First-principles data

Formula; Symmetry; System; Theory; Result
SiGe; P-6m2; (0001) surface, 12.9 Å film, hydrogen-capped; PBE; electron affinity 3.6 eV
LiSr2Ge3; #58; neutral Sr monovacancy (11-fold site), periodic cell with 48 atoms; PBEsol; "mean outward shift of the defect site's first shell of neighbours -0.070 Å; largest shift of a host atom 0.160 Å"